DFT results

•N≡Ga3 dangling bond with an added F, near the interface of Si3N4 on polar-face GaN, 1.1 Å deep in GaN, interface 2, N-face (000-1) GaN/Si3N4
functional: HSE
remark: one site in one model; the site was built around H, so may be tight; a lower structure may be missing; a nearby site is lower; a lower state of another sort isn't counted; not checked against measurements
energy required to remove the F atom to a free neutral atom at fixed defect charge 0: 2.58 eV
fluorine binding energy referenced to the free atom (Fermi energy at the GaN valence-band maximum, positive if favourable): 2.58 eV

amorphous In-Ga oxide (In:Ga = 1:2), O atom (bonded to 1 In and 2 Ga at 1.82 to 2.18 Å), defect-free, quenched sample 4
functional: r²SCAN with semicore states
remark: such values missed their lab check; a learned potential made the glass
¹⁷O QCC (C_Q): 5.31 MHz

elementary step CH3CH2CH2CH3* → CH3CH2CH2CH2* + H* on the Al/Cu-terminated η2-CuAl(001) surface, with cell axes ordered b < c < a
functional: harmonic transition-state theory on optB88-vdW//rev-vdW-DF2
remark: the same calculation in rev-vdW-DF2 missed its lab check on barriers
log₁₀ of the forward rate constant kf (s⁻¹) at 200 °C: -2.3
log₁₀ of the forward rate constant kf (s⁻¹) at 300 °C: 0.1
log₁₀ of the forward rate constant kf (s⁻¹) at 400 °C: 1.9
log10 of the reverse reaction rate per site in s⁻¹ at unit coverages and 300 °C: -0.9
log10 of the reaction probability per gas-surface collision at 300 °C: -11.2

a-InGaO (In:Ga = 1:5), O atom (bonded to 3 Ga; 3.98 Å from the defect) at interstitial H (charge -1; as a hydroxyl; nearest metals Ga at 2.4 Å, Ga at 2.5 Å, In at 2.6 Å, Ga at 3.0 Å and Ga at 3.1 Å)
functional: LAK on r²SCAN geometries
remark: such values missed their lab check; a learned potential made the glass; metals trap two of the electrons, and in HSE06 such forms are almost never as stable as charge +1
¹⁷O QCC (C_Q): 5.28 MHz